First-principles data

r2SCAN with independent particles and HSE06's gap, at long wavelengths predicts that RuBi3Sr2O12 in #5 (gap: HSE06, wavelength: 589, thickness: 500) has a long-wave refractive index by independent particles of 2.18 and a long-wave birefringence by independent particles of 0.277.